Calculated properties

Ruddlesden-Popper Sr2TiO4 supercell (4 f.u.) in which Ba replaces 1 of the Sr atoms, SG P4mm, σij = 0 | DD-PBE0 on r2SCAN+rVV10 geometries (remark: not checked against measurements) | calculated band gap 3.77 eV
zinc blende Al0.67Sc0.33N with Ga on 16.7% of the cation sites, stress-free, one quasi-random Al24Sc16Ga8N48 cell | HSE06 on r2SCAN+rVV10 geometries (remark: this method missed its lab check) | calculated band gap (counting any defect levels) 4.09 eV